Computed values

[ωB97M-V/SMD//B3LYP-D4 with 12 explicit outer waters] Ga(C6H5N3)(H2O)5³⁺ (aq), octahedral, singlet, ligand bound by 1 ring N, protonated at ring N; ligand, in any protonation state: benzotriazole: intrinsic atomic orbital charge summed over the explicit outer waters = 0.88 e
[ωB97M-V/SMD//B3LYP-D4 with 12 explicit outer waters] aqueous [SiF(OH)3] complex, tetrahedral geometry, singlet state: intrinsic atomic orbital charge summed over the explicit outer waters = 0.18 e
[ωB97M-V/SMD//B3LYP-D4 with 12 explicit outer waters] Ga(NH3)(H2O)5³⁺ (aq), six-coordinate octahedral, total spin 0: intrinsic atomic orbital charge summed over the explicit outer waters = 0.87 e
[ωB97M-V/SMD//B3LYP-D4 with 12 explicit outer waters] [Co(CH4N2O)(H2O)5]²⁺ complex in water, octahedral, quartet, ligand bound by 1 carbonyl O; ligand, in any protonation state: urea (remark: a structure keeps a stray imaginary mode): intrinsic atomic orbital charge summed over the explicit outer waters = 0.51 e
[ωB97M-V/SMD//B3LYP-D4 with 12 explicit outer waters] [YF2(H2O)6]⁺ cation in water, CN 8 dodecahedron, mult. = 1: intrinsic atomic orbital charge summed over the explicit outer waters = 0.31 e
[ωB97M-V/SMD//B3LYP-D4 with 12 explicit outer waters] [Zn(C3H4N2)(OH)(H2O)3]⁺ cation in water, trigonal bipyramidal, singlet, ligand bound by 1 ring N, protonated at ring N; ligand, in any protonation state: pyrazole: intrinsic atomic orbital charge summed over the explicit outer waters = 0.13 e
[ωB97M-V/SMD//B3LYP-D4 with 12 explicit outer waters] aqueous [Al(SO4)(OH)(H2O)4] complex, octahedral, singlet, ligand bound by 1 sulfuryl O; ligand, in any protonation state: sulfate: intrinsic atomic orbital charge summed over the explicit outer waters = 0.14 e
[ωB97M-V/SMD//B3LYP-D4 with 12 explicit outer waters] aqueous [CrCl(OH)2(H2O)3] complex, octahedral, spin multiplicity 4: intrinsic atomic orbital charge summed over the explicit outer waters = 0.03 e
[ωB97M-V/SMD//B3LYP-D4 with 12 explicit outer waters] [Ni(HS)(H2O)5]⁺ cation in water, octahedral, triplet; ligand, in any protonation state: sulfide: intrinsic atomic orbital charge summed over the explicit outer waters = 0.34 e
[ωB97M-V/SMD//B3LYP-D4 with 12 explicit outer waters] aqueous [Hg(C3H4N2)(H2O)5]²⁺, octahedral, singlet, ligand bound by 1 ring N, protonated at ring N; ligand, in any protonation state: pyrazole: intrinsic atomic orbital charge summed over the explicit outer waters = 0.43 e
[ωB97M-V/SMD//B3LYP-D4 with 12 explicit outer waters] aqueous [Ga(NH3)3(OH)(H2O)2]²⁺, octahedral, singlet: intrinsic atomic orbital charge summed over the explicit outer waters = 0.29 e
[ωB97M-V/SMD//B3LYP-D4 with 12 explicit outer waters] [Hf(H3SiO4)(OH)5]²⁻ dianion in the aqueous phase, octahedral, singlet, ligand bound by 1 O, protonated at O ×3; ligand, in any protonation state: silicate: intrinsic atomic orbital charge summed over the explicit outer waters = -0.57 e
[ωB97M-V/SMD//B3LYP-D4 with 12 explicit outer waters] [PbCl4]²⁻ dianion in the aqueous phase, singlet, see-saw structure (remark: a species may have a lower form): intrinsic atomic orbital charge summed over the explicit outer waters = -0.45 e
[ωB97M-V/SMD//B3LYP-D4 with 12 explicit outer waters] aqueous [Pb(HO2)(OH)(H2O)2] complex, seesaw, singlet, ligand bound by 1 O, protonated at O; ligand, in any protonation state: peroxide: intrinsic atomic orbital charge summed over the explicit outer waters = -0.20 e
[ωB97M-V/SMD//B3LYP-D4 with 12 explicit outer waters] aqueous [Ni(CH2N5)2(H2O)4], octahedral, triplet, ligand bound by 2 ring N; ligand, in any protonation state: 5-aminotetrazolate: intrinsic atomic orbital charge summed over the explicit outer waters = -0.15 e
[ωB97M-V/SMD//B3LYP-D4 with 12 explicit outer waters] aqueous [As(C3H3O4)(OH)2] complex, trigonal pyramidal, singlet, ligand bound by 1 carboxyl O, protonated at carboxyl O; ligand, in any protonation state: malonate: intrinsic atomic orbital charge summed over the explicit outer waters = 0.01 e
[ωB97M-V/SMD//B3LYP-D4 with 12 explicit outer waters] [Co(C2H8N2)(OH)(H2O)3]⁺ cation in water, octahedral, quartet, ligand bound by 2 amine N; ligand, in any protonation state: ethylenediamine: intrinsic atomic orbital charge summed over the explicit outer waters = 0.03 e
[ωB97M-V/SMD//B3LYP-D4 with 12 explicit outer waters] Ga(CH4N2O)(H2O)5³⁺ (aq), octahedral, singlet, ligand bound by 1 carbonyl O; ligand, in any protonation state: urea: intrinsic atomic orbital charge summed over the explicit outer waters = 0.85 e
[ωB97M-V/SMD//B3LYP-D4 with 12 explicit outer waters] aqueous [Sr(C6H4O2)(H2O)6] complex, dodecahedral, singlet, ligand bound by 2 phenolic O; ligand, in any protonation state: catecholate: intrinsic atomic orbital charge summed over the explicit outer waters = -0.08 e
[ωB97M-V/SMD//B3LYP-D4 with 12 explicit outer waters] [Co(C3H2O4)(OH)(H2O)3]⁻ in aqueous solution, octahedral, quartet, ligand bound by 2 carboxyl O; ligand, in any protonation state: malonate: intrinsic atomic orbital charge summed over the explicit outer waters = -0.29 e
[ωB97M-V/SMD//B3LYP-D4 with 12 explicit outer waters] aqueous [Cu(C4H5NO4)(H2O)3] complex, octahedral, doublet, ligand bound by 1 amine N and 2 carboxyl O; ligand, in any protonation state: iminodiacetate: intrinsic atomic orbital charge summed over the explicit outer waters = -0.09 e
[ωB97M-V/SMD//B3LYP-D4 with 12 explicit outer waters] [MoOF3(OH)(H2O)]⁻ in aqueous solution, octahedral coordination, spin doublet: intrinsic atomic orbital charge summed over the explicit outer waters = -0.15 e
[ωB97M-V/SMD//B3LYP-D4 with 12 explicit outer waters] aqueous [Sn(C2O4)(OH)2]²⁻, seesaw, singlet, ligand bound by 2 carboxyl O; ligand, in any protonation state: oxalate: intrinsic atomic orbital charge summed over the explicit outer waters = -0.64 e
[ωB97M-V/SMD//B3LYP-D4 with 12 explicit outer waters] [Ga(C2H3N3)(OH)(H2O)4]²⁺ complex in water, octahedral, singlet, ligand bound by 1 ring N, protonated at ring N; ligand, in any protonation state: 1,2,4-triazole: intrinsic atomic orbital charge summed over the explicit outer waters = 0.55 e